[r2SCAN with HSE06 band edges] ordered Hf0.5Zr0.5O2 (P21), magnesium atom occupying a hafnium lattice site, chemically ordered alloy (remark: the carriers may be the host's own; a charge may not be stable): upper limit of the stable charge-state range = 2 e
[rev-vdW-DF2] SiBr2 adsorbate on the silicon-terminated (112) face of tetragonal-phase MoSi2: nearest-neighbor distance from adsorbate Si to surface Si = 2.28 angstrom, nearest surface Mo distance from adsorbate Si = 2.54 angstrom, longest bromine-silicon bond length in the adsorbate = 2.27 angstrom
[rev-vdW-DF2] SiN(CH3)2_ad → N(CH3)2_ad + Si_ad on Si-terminated Mo3Si (110) (remark: this method missed its lab check): intrinsic activation energy of the surface step, from the adsorbed reactant = 0.21 eV
[DFT-r2SCAN] amorphous indium zinc oxide (5:1 In:Zn) with one O replaced by Cl, average over sites (remark: a learned potential made the glass; not checked against measurements; the sites that gave a value needn't be typical): reaction energy ΔE for V_O (charge +2) + ½Cl2 → filled site (charge +1) with E_F at the conduction band minimum (negative if favourable) = -1.49 eV, reaction energy ΔE for V_O (charge 0) + ½Cl2 → filled site (charge +1) with E_F at the conduction band minimum (negative if favourable) = -3.09 eV
[PBE0-D3(BJ)//ωB97X-D3(BJ)] gas-phase electron-impact dissociative ionization CoOCl2 + e⁻ → Cl⁺ + CoOCl + 2e⁻ (remark: not checked against measurements; the double hybrid and the other functionals disagree): thermochemical onset at 0 K = 14.74 eV
[DFT (LDA)] wurtzite-type Al0.75Sc0.25N with gallium substituted on 16.7% of the cation sites, (0001) epitaxial film, +3% biaxial strain, alloy modeled by one Al28Sc12Ga8N48 SQS (remark: not checked against measurements): a-axis lattice constant = 3.303 angstrom, cell length c = 4.822 angstrom
[HSE06 on r2SCAN geometries] F-43m SiGe host with antimony incorporated at 3.12% of the silicon lattice positions (7.3×10²⁰ cm⁻³), ordered alloy, neutral dopants in a periodic supercell, undoped r2SCAN lattice parameters, without SOC (remark: this method missed its lab check): rigid-band conductivity effective mass of the pure host at the same free-electron density = 0.361 m₀, unscreened ħω_p (undoped host, rigid bands, same electron concentration) = 1.67 eV
[RPBE on r2SCAN geometries] Al3 Ti1 (I4/mmm), zinc atom occupying an aluminum lattice site, most favorable crystallographically distinct site (remark: not checked against measurements): E_sol(Zn), μ_Zn = E_bulk(Zn), μ_Al = E_bulk(Al) = 0.50 eV
[scalar-relativistic MP2] an isolated pair of neutral F and Cr atoms, lowest electronic state found, relative to the separate atoms (remark: not checked against measurements; less sure, as one determinant describes the pair poorly): interatomic potential at 0.2 Å = 4407.0 eV
[rev-vdW-DF2//r2SCAN+rVV10] a-Si3N4 surface bearing 4.3 NH2 groups and 4.3 NH groups per nm², reaction N-H* + SiH(NMe2)3 → N-SiH(NMe2)2* + HNMe2 (SiH(NMe2)3 = tris(dimethylamino)silane), 1.16 nm² supercell (remark: not checked against measurements; its edge-sharing tetrahedra may be unusually reactive; one patch of a glass that a learned potential made; the slab has a lower form): energy of the adsorbed products relative to the separated reactants = -0.77 eV, ΔE_r for non-interacting reactants going to non-interacting products = -0.65 eV, energy of desorption of the volatile product = 0.13 eV
[r2SCAN-D4//ωB97X-D3(BJ)] gaseous Ti(OtBu), name: (tert-butoxo)titanium (remark: a ground state's spin is unsure): E_el(quartet) − E_el(doublet) = -0.25 eV
[PBE0-D3(BJ)] gas-phase reaction TiFCl3 → TiCl3 + F: R(Ti-F_LG) in the reactant, LG = leaving group = 1.731 angstrom, summed Wiberg-Mayer bond order to the departing ligand = 0.94, relaxed force constant of the bond that breaks = 477 N/m, q_Bader(LG), reactant (LG = leaving group) = -0.60 e, ΔE_elec for dissociation into unrelaxed fragments = 551 kJ mol⁻¹
[DFT-HSE06] an O vacancy with added Cl near the interface of amorphous Al2O3 on amorphous InGaZnO4, 0.2 Å into the amorphous InGaZnO4 from interface 1 (remark: one site in one model): net spin magnetic moment in charge state +1 = 0.00 μB, shortest interatomic distance from the Cl atom to a bonded neighbour, Zn, charge state +1 = 2.31 angstrom, IAO partial charge on Cl (charge state +1) = -0.28 e
[ωB97M-V//ωB97X-D3(BJ)] gas-phase dissociative electron attachment e⁻ + TiCl(OEt) → Ti(OEt) + Cl⁻ (remark: not checked against measurements; a ground state's spin is unsure): thermochemical onset at 0 K = 1.70 eV
[DFT-HSE06] β-Mn-type Mo3Al2C, cell and coordinates from the r²SCAN meta-GGA: ballistic-limit conductance per cross-sectional area, current crossing the (001) plane = 0.328 ×10¹⁵ S/m², ballistic-limit conductance per cross-sectional area, current crossing the (110) plane = 0.315 ×10¹⁵ S/m², ballistic-limit conductance per cross-sectional area, current crossing the (111) plane = 0.321 ×10¹⁵ S/m²
[r2SCAN on PBEsol geometries] W (Im-3m), randomly distributed Al_W substitutional defects, concentration of 3.0 per 100 host sites: g(E_F), electronic density of states per atom at the Fermi level = 0.38 states/(eV atom)
[transition-state theory on rev-vdW-DF2//r2SCAN+rVV10 (no better than guessing on published processes)] bare W(110) vs. amorphous Si3N4 (4.3 nm⁻² NH2, 4.3 nm⁻² NH), initial uptake of HfCl4 after the inhibitor butyl(dimethylamino)dimethylsilane (100 Pa; a full layer wherever it stays), precursor pressure of 10 Pa (remark: this method missed its lab check on sticking probabilities; first steps on ideal surfaces, not a film's selectivity; one patch of a glass that a learned potential made; the limits are for a further step that takes 1 s or no time; the slab has a lower form; this approach missed its lab check on selectivity; uptake on Si3N4 may be too high; uptake on W(110) is rough): lower bound on log10 of the ratio of uptake rates, W(110) to Si3N4, at 150 °C = -2.6, lower bound on log10 of the ratio of uptake rates, W(110) to Si3N4, at 250 °C = -5.5, lower bound on log10 of the ratio of uptake rates, W(110) to Si3N4, at 350 °C = -7.5, upper bound for the uptake rate on W(110) relative to that on Si3N4, as log10, at 150 °C = -0.3, upper bound for the uptake rate on W(110) relative to that on Si3N4, as log10, at 250 °C = -1.0, upper bound for the uptake rate on W(110) relative to that on Si3N4, as log10, at 350 °C = -1.4
[r2SCAN with semicore states] melt-quenched amorphous InGaZnO4 (quench rate 270 K/ps), O atom (bonded to 2 In and 2 Ga at 1.85 to 2.49 Å), pristine, quenched model 5 (remark: such values missed their lab check; a learned potential made the glass): ¹⁷O QCC (C_Q) = 3.26 MHz
[DFT-PBEsol] Cd1 Ti2 (I4/mmm), cell and coordinates from the r²SCAN meta-GGA: resistivity–mean free path product for transport along a, constant-λ approximation = 15.2 ×10⁻¹⁶ Ω m², c-axis ρ₀λ figure of merit in the constant-mean-free-path approximation = 27.7 ×10⁻¹⁶ Ω m², ρλ (constant λ, from direction-averaged σ) = 17.9 ×10⁻¹⁶ Ω m²
[transition-state theory with Eckart tunneling on PBE0-D3(BJ)//ωB97X-D3(BJ) (ωB97X-V for some structures)] the gas-phase reaction MoOF4 + Si(CH3)(OSiH3)3 → MoO(CH3)F3 + SiF(OSiH3)3, second reactant: a molecular model of a methyl; surface modeled: a low-k organosilicate (remark: not checked against measurements; another of the model's groups binds in the highest saddle, which may lie too low): log₁₀ of the rate coefficient in cm³ molecule⁻¹ s⁻¹ at 100 °C in the high-pressure limit = -38.1, log₁₀ of the rate coefficient in cm³ molecule⁻¹ s⁻¹ at 200 °C in the high-pressure limit = -33.4, log₁₀ of the rate coefficient in cm³ molecule⁻¹ s⁻¹ at 300 °C in the high-pressure limit = -30.3, log₁₀ of the rate coefficient in cm³ molecule⁻¹ s⁻¹ at 400 °C in the high-pressure limit = -28.1
[DFT-r2SCAN] Ge:Bi (Fd-3m, [Bi] = 3.4×10²⁰ cm⁻³, 0.781% of Ge sites), periodic dopants in charge state q = 0, undoped lattice parameters from r2SCAN, w/o SOC, CB edge taken as E_c(L) (remark: not checked against measurements): conduction valley offset ΔE_Γ from the band edge (undoped host) = -0.062 eV, shift of the Γ-point conduction band valley relative to E_C after doping = 0.012 eV, energy above the CBM of the electron valley 0.81 of the way from the zone center to X, without doping = 0.346 eV, doping-induced change in the Δ-valley energy (k = 0.81 ΓX) relative to the conduction band edge = 0.000 eV
[r2SCAN-D4//ωB97X-D3(BJ)] gas-phase dissociation CuCp(C2H4) → Cu(C2H4) + Cp (remark: not checked against measurements): 0 K bond dissociation energy = 4.00 eV
[r2SCAN+rVV10//rev-vdW-DF2] RhHCl2(ads) → RhCl2(ads) + H(ads) on RhAl(110) with mixed Al/Rh termination (remark: the same calculation in rev-vdW-DF2 missed its lab check): intrinsic activation energy of the surface step, from the adsorbed reactant = 0.27 eV
[B3LYP-D4/C-PCM] intermediate in the aqueous cleavage of the Al-O bond of [Al(OH)3-OSi(OH)3]⁻ (a cluster model of a silicate of Al) by F⁻, 3 further explicit waters, etchant at 1 mol/L, a path on which the metal first binds the new group; at this point: with the bond whole and a new group other than water on the metal (remark: continuum solvation is poor at so high a charge): r(Al–O_leaving) = 1.743 angstrom, Al-F bond length (entering group) = 1.720 angstrom, angle between the newly formed bond and the leaving-group bond = 108 degrees